Computed values

Ba2PdAg2 (C2/m); r²SCAN; color coordinate L*: 72; color coordinate a*: 3; b*: 4; C* value in CIELAB color space: 5
MoPd6Cu (P4/mmm); r²SCAN; color coordinate L*: 86; color coordinate a*: 1; b*: 0.00; C* value in CIELAB color space: 1
Ca3Ag4Au4 (Immm); r²SCAN; color coordinate L*: 86; color coordinate a*: 0.00; b*: 6; C* value in CIELAB color space: 6
WAlSi (P3_212); r²SCAN; color coordinate L*: 72; color coordinate a*: 0.00; b*: 3; C* value in CIELAB color space: 3